* Y2MgCu2 (P4/mbm): DFT (LDA) spin-fluctuation repulsion μs 0.27
* Sc4SbTe3 (Cmmm): DFT (LDA) spin-fluctuation repulsion μs 0.16